First-principles data

Compound & Symmetry & Functional & Result \\
\hline
Na1 Se2 Yb1 & #166 & DFT (r2SCAN) & maximum integrated spin magnetization within an atomic sphere 0.67 Bohr magnetons \\
Fe1 Pt1 V6 & #200 & DFT (r2SCAN) & maximum integrated spin magnetization within an atomic sphere 2.04 Bohr magnetons \\
Al2 Ga2 Mn3 & #12 & DFT (r2SCAN) & maximum integrated spin magnetization within an atomic sphere 3.25 Bohr magnetons \\
I6 Rb2 Ti1 Tl1 & #2 & r2SCAN+U+rVV10 & maximum integrated spin magnetization within an atomic sphere 0.96 Bohr magnetons \\
Cu2 F5 Li2 & #2 & r2SCAN+U & maximum integrated spin magnetization within an atomic sphere 0.51 Bohr magnetons \\
Al3 Co1 Gd3 Ge2 & #189 & DFT (r2SCAN) & maximum integrated spin magnetization within an atomic sphere 7.08 Bohr magnetons \\
KCoPO4·H2O & Pc & r2SCAN+U & maximum integrated spin magnetization within an atomic sphere 2.61 Bohr magnetons; total energy of the lowest non-AM ordering minus that of the lowest AM ordering -0.7 meV per magnetic atom \\
Cu1 Mg1 O7 P2 & #14 & r2SCAN+U & maximum integrated spin magnetization within an atomic sphere 0.76 Bohr magnetons; total energy of the lowest non-AM ordering minus that of the lowest AM ordering -0.2 meV per magnetic atom \\
N4 Na2 Np1 U1 & #10 & DFT (r2SCAN) & maximum integrated spin magnetization within an atomic sphere 2.29 Bohr magnetons \\
Ag1 Br12 Cu5 & #2 & r2SCAN+U+rVV10 & maximum integrated spin magnetization within an atomic sphere 0.47 Bohr magnetons \\
Cl4 Cs1 Mn1 & #12 & r2SCAN+U+rVV10 & maximum integrated spin magnetization within an atomic sphere 3.65 Bohr magnetons \\
Nb2MnFe & Fm-3m & DFT (r2SCAN) & maximum integrated spin magnetization within an atomic sphere 1.79 Bohr magnetons \\